crystal	space group	case	theory	result
Ag2YGaGeO6	No. 5	at 6 GPa	HSE06 hybrid DFT	a-axis lattice constant 5.266 Å; b-axis lattice constant 9.176 Å; c 5.989 Å; calculated density 6.232 g/cm³; average nearest-neighbor distance 1.974 Å; minimum first-shell distance around Ge 1.870 Å
C8H2Cl4O4	No. 12	at 3 GPa	HSE06+D3	a-axis lattice constant 7.934 Å; b-axis lattice constant 10.92 Å; c 5.209 Å; calculated density 2.238 g/cm³; average nearest-neighbor distance 1.334 Å; minimum first-shell distance around Cl 1.692 Å